F-doped ML MoS2, 1.4 nm⁻² of F on S sites, recoil ejection of F from the surface, kick along the outward normal to the F atom, which has 3 F-Mo bonds to the surface and lies 0.27 Å below the highest atom, 1.40 nm² cell at 0 K by r2SCAN molecular dynamics (remark: not checked against measurements; the fragment may still share charge with the slab where its flight was stopped; from the kinematics of one elastic head-on hit from behind, so not a sputtering threshold) → minimum He ion energy to give the threshold recoil 8.51 eV, minimum Ne ion energy to give the threshold recoil 4.90 eV, minimum Ar ion energy to give the threshold recoil 5.60 eV, minimum Kr ion energy to give the threshold recoil 8.12 eV, minimum Xe ion energy to give the threshold recoil 11.1 eV, minimum electron energy to give the threshold recoil 40.8 keV